Computed values

Task: estimate the DFT-r2SCAN result for a V_N-V_Si pair in beta-Si3N4 (N site with 3 Si ligands, mean bond length 1.74 Å, net spin moment 0 μB when the charge is -1 and 1 μB when it is -2, metastable geometry at charge -2) (remark: one charge is never the lowest (negative U); this method missed its lab check).
Answer: transition level ε(-1/-2) measured from the VBM 1.76 eV and transition level ε(-1/-2) measured down from the CBM 3.23 eV

Q: What does r2SCAN+rVV10 give for Cu_W defect in a free-standing 2H-WS2 monolayer (remark: such values missed their lab check)?
A: The transition level ε(-1/-2) measured from the VBM is 2.32 eV, the transition level ε(-1/-2) measured down from the CBM is -0.34 eV and the (-1/-2) transition level referenced to vacuum is -3.64 eV.

Task: estimate the r2SCAN+rVV10 result for free-standing puckered GeSe ML with O at one Se site (remark: an unsure charge correction; such values missed their lab check).
Answer: transition level ε(0/-2) measured from the VBM 1.68 eV, transition level ε(0/-2) measured down from the CBM -0.08 eV and (0/-2) transition level referenced to vacuum -3.30 eV

Q: What does DFT-HSE06 give for Mn_i in polar orthorhombic ZrO2 (remark: a lower state may be missing; less sure for a partly filled d or f shell; the host's gap may be too narrow; this method missed its lab check)?
A: The transition level ε(-1/-2) measured from the VBM is 5.08 eV and the transition level ε(-1/-2) measured down from the CBM is 0.44 eV.

Q: What does DFT-HSE06 give for P_Se point defect in suspended monolayer 1T-HfSe2 (remark: depends on the cell's size; one charge is never the lowest in HSE06 (negative U); such values missed their lab check)?
A: The transition level ε(+1/0) measured from the VBM is 0.24 eV, the donor ionization energy (+1/0) is 1.12 eV and the (+1/0) transition level referenced to vacuum is -5.90 eV.

Task: estimate the r2SCAN with HSE06 band edges result for Re on Si's site in zinc-blende GeSi [F-43m] (remark: spin-orbit coupling matters here, and is left out; less sure for a partly filled d or f shell).
Answer: transition level ε(+1/0) measured from the VBM 0.12 eV, donor ionization energy (+1/0) 0.98 eV, acceptor ionization energy (0/-1) 0.41 eV and transition level ε(0/-1) measured down from the CBM 0.68 eV

Task: estimate the r2SCAN with HSE06 band edges result for Si_Zr in ZrHfO4 [No. 2] (atomically ordered alloy) (remark: the carriers may be the host's own; a charge may not be stable; the host's gap may be too narrow; the carriers probably lie mostly on the host's atoms).
Answer: transition level ε(+4/+2) measured from the VBM 0.55 eV, transition level ε(+4/+2) measured down from the CBM 4.83 eV, transition level ε(+2/0) measured from the VBM 0.99 eV and transition level ε(+2/0) measured down from the CBM 4.39 eV

Task: estimate the DFT-HSE06 result for interstitial Zn in GaAl7N8 [Cm] (an ordered alloy) (remark: a charge may not be stable; a lower state may be missing; the host's gap may be too narrow; this method missed its lab check).
Answer: transition level ε(0/-2) measured from the VBM 5.09 eV and transition level ε(0/-2) measured down from the CBM 0.14 eV

Task: estimate the r2SCAN with HSE06 band edges result for interstitial Ta in diamond cubic Si [Fd-3m] (remark: a lower state may be missing; spin-orbit coupling matters here, and is left out; less sure for a partly filled d or f shell).
Answer: acceptor ionization energy (0/-1) 1.01 eV and transition level ε(0/-1) measured down from the CBM 0.13 eV
When Si (Fd-3m) is measured, the defect level below the conduction band is 0.22 eV (for Ta, acceptor, probably interstitial) and the defect level below the conduction band is 0.22 eV (for Ta, acceptor, interstitial).

Task: estimate the DFT-HSE06 result for Mg on Al's site in YAG (Y3Al5O12) [Ia-3d] (on the 16a site with 6 O neighbours at a mean 1.92 Å) (remark: the host's gap may be too narrow; not checked against measurements).
Answer: transition level ε(+1/-1) measured from the VBM 0.78 eV and transition level ε(+1/-1) measured down from the CBM 5.51 eV

Task: estimate the DFT-r2SCAN result for V_Al in alpha-Al2O3 (total magnetic moment 3 μB for q = +2 and 2 μB for q = +1) (remark: the same atoms are lower as another defect; the spin is unsure; this method missed its lab check).
Answer: transition level ε(+2/+1) measured from the VBM 0.11 eV and transition level ε(+2/+1) measured down from the CBM 7.04 eV

Q: What does rev-vdW-DF2 give for free-standing puckered SnSe ML with Se at one Sn site (remark: depends on the cell's size; the same atoms are lower as another defect; one charge is never the lowest in HSE06 (negative U); such values missed their lab check)?
A: The acceptor ionization energy (0/-1) is -0.01 eV, the transition level ε(0/-1) measured down from the CBM is 1.02 eV and the (0/-1) transition level referenced to vacuum is -4.55 eV.

Q: What does DFT-HSE06 give for a N_O-V_O pair in ZnGaInO4 [No. 10] (ordered cations, O-site coordination 2 Ga + 2 Zn (2.03 Å mean) and 3 In + 1 Zn (2.12 Å mean), magnetic moment 1 μB at charge +2 and 0 μB at charge +1, metastable structure in charge state +1) (remark: the pair isn't bound at some charges)?
A: The transition level ε(+2/+1) measured from the VBM is 1.49 eV and the transition level ε(+2/+1) measured down from the CBM is 1.53 eV.

Q: What does DFT-HSE06 give for Si substituting for Mo in free-standing monolayer MoSi2N4 (remark: such values missed their lab check)?
A: The transition level ε(-1/-2) measured from the VBM is 1.88 eV, the transition level ε(-1/-2) measured down from the CBM is 0.41 eV and the (-1/-2) transition level referenced to vacuum is -3.92 eV.

Task: estimate the G0W0 from r2SCAN + r2SCAN+rVV10 relaxation energies result for H_i in zinc-blende InP (remark: not converged with the cell's size; not checked against measurements).
Answer: transition level ε(+1/-1) measured from the VBM 1.28 eV

Q: What does HSE06 + a hydrogenic model with r2SCAN's band mass give for Si_i in w-InN (remark: an unsure finite-size correction; a lower state may be missing; this method missed its lab check)?
A: The transition level ε(+4/+3) measured from the VBM is 0.59 eV, the transition level ε(+4/+3) measured down from the CBM is 0.09 eV, the transition level ε(+3/+2) measured from the VBM is 0.63 eV, the transition level ε(+3/+2) measured down from the CBM is 0.05 eV, the transition level ε(+2/+1) measured from the VBM is 0.66 eV and the transition level ε(+2/+1) measured down from the CBM is 0.02 eV.

Q: What does G0W0 from r2SCAN + r2SCAN relaxation energies give for P_i in α-quartz SiO2 (remark: a lower state may be missing; an unsure finite-size correction; the host's gap may be too narrow; not converged with the cell's size; not checked against measurements)?
A: The transition level ε(+3/+2) measured from the VBM is 2.82 eV and the transition level ε(+2/+1) measured from the VBM is 3.62 eV.

Task: estimate the G0W0 from r2SCAN + r2SCAN+rVV10 relaxation energies result for Sn_Mo in 2H-MoS2 (remark: not converged with the cell's size; not checked against measurements).
Answer: transition level ε(-1/-2) measured from the VBM 0.95 eV

Q: What does DD-RSH-CAM give for C_i in WO3 [No. 14] (remark: a lower state may be missing; this method missed its lab check)?
A: The transition level ε(+4/+3) measured from the VBM is 2.91 eV and the transition level ε(+4/+3) measured down from the CBM is 0.96 eV.

Task: estimate the DFT-r2SCAN result for an Y_Al-V_Al pair in wurtzite AlN [No. 186] (most stable configuration of each charge state) (remark: its two charges lie on unlike sites or axes; not checked against measurements).
Answer: transition level ε(-1/-2) measured from the VBM 1.82 eV, ∂(ε(-1/-2) − E_VBM)/∂P -5 meV/GPa and ∂(E_CBM − ε(-1/-2))/∂P 47 meV/GPa

Q: What does DFT-HSE06 give for an interstitial of Se within the atomic layer of free-standing single-layer GaSe (remark: such values missed their lab check)?
A: The acceptor ionization energy (0/-1) is 2.90 eV, the transition level ε(0/-1) measured down from the CBM is -0.06 eV, the (0/-1) transition level referenced to vacuum is -3.41 eV, the transition level ε(-1/-2) measured from the VBM is 3.04 eV, the transition level ε(-1/-2) measured down from the CBM is -0.19 eV and the (-1/-2) transition level referenced to vacuum is -3.27 eV.

Task: estimate the r2SCAN with HSE06 band edges result for Ru_i in wurtzite BeO [No. 186] (remark: a lower state may be missing; less sure for a partly filled d or f shell; an unsure finite-size correction; the carriers may be the host's own; a charge may not be stable; the host's gap may be too narrow).
Answer: transition level ε(+4/+3) measured from the VBM 0.57 eV and transition level ε(+4/+3) measured down from the CBM 8.99 eV

Task: estimate the DFT-HSE06 result for Ru_i in In4AsP3 [No. 215] (atomically ordered alloy) (remark: a lower state may be missing; less sure for a partly filled d or f shell; this method missed its lab check).
Answer: transition level ε(+1/0) measured from the VBM 0.75 eV and donor ionization energy (+1/0) 0.39 eV

Q: What does DD-r2SCAN give for Ru_Ga in wurtzite GaN (most stable configuration of each charge state) (remark: the spin is unsure; not checked against measurements)?
A: The acceptor ionization energy (0/-1) is 3.09 eV, the ∂(ε(0/-1) − E_VBM)/∂P is 24 meV/GPa and the ∂(E_CBM − ε(0/-1))/∂P is 14 meV/GPa.

Task: estimate the r2SCAN with HSE06 band edges result for Fe_Ga in zinc-blende GaAs (remark: spin-orbit coupling matters here, and is left out; less sure for a partly filled d or f shell; this method missed its lab check).
Answer: acceptor ionization energy (0/-1) 0.66 eV and transition level ε(0/-1) measured down from the CBM 0.70 eV
In the lab, GaAs (F-43m) shows a defect level above the valence band of 0.52 eV (for Fe, acceptor, deep) and a defect level below the conduction band of 0.85 eV (for Fe, 218 K, acceptor, substitutional, DLOS).

Task: estimate the r2SCAN with HSE06 band edges result for Ti_Ga in zinc-blende GaP [No. 216] (remark: less sure for a partly filled d or f shell; this method missed its lab check).
Answer: transition level ε(+1/0) measured from the VBM 0.83 eV, donor ionization energy (+1/0) 1.43 eV, acceptor ionization energy (0/-1) 1.55 eV and transition level ε(0/-1) measured down from the CBM 0.71 eV
In the lab, GaP (F-43m) shows a defect level above the valence band of 1 eV (for Ti, donor), a defect level below the conduction band of 0.5 eV (for Ti, acceptor) and a defect level below the conduction band of 0.5 eV (for Ti, acceptor, substitutional, DLTS and DLOS).

Task: estimate the DFT-HSE06 result for Ti on Si's site in 4H-SiC [P63mc] (on the quasi-cubic site of Si, net spin 0 μB at charge 0 and 1 μB at charge -1).
Answer: acceptor ionization energy (0/-1) 3.00 eV and transition level ε(0/-1) measured down from the CBM 0.14 eV
As measured, SiC (4H, P63mc) has a defect level below the conduction band of 0.11 eV (for Ti, acceptor, electron trap, one of two levels) and a defect level below the conduction band of 0.12 eV (for Ti, acceptor, hexagonal site).

Task: estimate the DFT-HSE06 result for oxygen occupying one nitrogen site in a single layer of β-ZrNCl in vacuum (remark: a shallow level, mostly set by the cell's size; depends on the cell's size; such values missed their lab check).
Answer: transition level ε(+1/0) measured from the VBM 2.51 eV, donor ionization energy (+1/0) 0.38 eV and (+1/0) transition level referenced to vacuum -4.92 eV

Q: What does DFT-HSE06 give for As_Ba in rhombohedral TiBaO3 (remark: the host's gap is unsure)?
A: The transition level ε(+3/+1) measured from the VBM is 0.62 eV and the transition level ε(+3/+1) measured down from the CBM is 3.67 eV.

Q: What does DFT-r2SCAN give for Mo_i in monoclinic HfO2 (total magnetic moment 1 μB for q = -1 and 0 μB for q = -2) (remark: this method missed its lab check)?
A: The transition level ε(-1/-2) measured from the VBM is 4.47 eV and the transition level ε(-1/-2) measured down from the CBM is 0.12 eV.

Q: What does DFT-r2SCAN give for the nitrogen-on-oxygen substitutional defect in amorphous indium-gallium-zinc oxide (In:Ga:Zn molar ratio of 2:2:1) (O site with Ga–O = 1.93 Å, In–O = 2.09, 2.15 Å and Zn–O = 2.15 Å before defect formation) (remark: a learned potential made the glass; not checked against measurements, and a related check on crystals missed; one site in one model)?
A: The transition level ε(+1/-1) measured from the VBM is 0.69 eV.

Q: What does r2SCAN with HSE06 band edges give for As_i in rhombohedral YOF (remark: a lower state may be missing; the guest may have taken a host atom's site; the host's gap may be too narrow)?
A: The transition level ε(-1/-3) measured from the VBM is 4.27 eV and the transition level ε(-1/-3) measured down from the CBM is 2.37 eV.